First-principles data

clean (11-20)-oriented AlN surface, neutral Ca atom on Al's site, slab area 1.07 nm² per cell by r2SCAN+rVV10 => mean length of the Ca atom's bonds to the host (in the fifth atomic layer) 2.34 Å